Calculated properties

With r2SCAN+rVV10, we obtain for an O vacancy with added H near the interface of amorphous Al2O3 on SnO(001) (2.7 Å into the SnO from interface 1) (remark: one site in one model; one charge is only metastable; the passivant doesn't stay bonded at the defect; includes a wider rearrangement of the stack; an unsure charge correction; its depth differs with its charge; the same calculation in HSE06 missed its lab check) a thermodynamic charge-state transition energy (+3/+2) from the valence band top of SnO of 0.70 eV, a thermodynamic charge-state transition energy (+3/+1) from the valence band top of SnO of 0.63 eV and a thermodynamic charge-state transition energy (+1/-1) from the valence band top of SnO of 1.27 eV.